Computed values

Calculations on ruthenium diffusion by exchange with a vacancy in Ta (tantalum) (space group Im-3m, No. 229) (on the Ta sublattice, in a pair with one Ta vacancy) with r2SCAN meta-GGA yield a Bader charge of Ru (in the lowest state) of -1.56 e, a magnetic moment of Ru (in the lowest state) of 0.0 μB, a relaxation volume (in the lowest state) of -13.3 Å³ and a shortest Ru-Ta distance (in the lowest state) of 2.78 Å. Calculations on an N atom (bonded to 2 C, and to Si of the surface) of intact adsorbed 1,2,4-triazole on dried a-SiO2 slab with a free OH coverage of 1.4 nm⁻² and strained Si exposed at the surface (surface coverage 0.69 nm⁻²) with r²SCAN on r²SCAN+rVV10 geometries (remark: one small patch, and a learned potential made the glass; the surface is metastable, as it has a lower form) yield a Bader charge of N (ground state) of -1.48 e, a Bader charge of N (with the core hole, counting its charge) of -1.27 e and an adsorbate's gain of Bader electrons with the core hole (which overstates the charge transfer) of 0.13. With r2SCAN meta-GGA, we obtain for interstitial hydrogen complexed with interstitial hydrogen in α-alumina (space group R-3c, No. 167) (charge state +2) (remark: such values missed their lab check) an initial-state O 1s binding-energy shift from the perfect crystal (one atom 3.1 Å from the defect's centre) of 1.42 eV, an initial-state O 1s binding-energy shift from the perfect crystal (one atom 3.2 Å from the defect's centre) of 1.39 eV and an initial-state O 1s binding-energy shift from the perfect crystal (one atom 3.3 Å from the defect's centre) of 1.41 eV. With HISS, we obtain for bromine on the oxygen site in monoclinic hafnium oxide (space group P21/c, No. 14) (3-fold Hf-coordinated O site, mean distance 2.08 Å, total magnetic moment 1 μB for q = 0 and 0 μB for q = -1) (remark: such values missed their lab check) a vertical photoionization energy (electron release from charge -1) of 1.02 eV.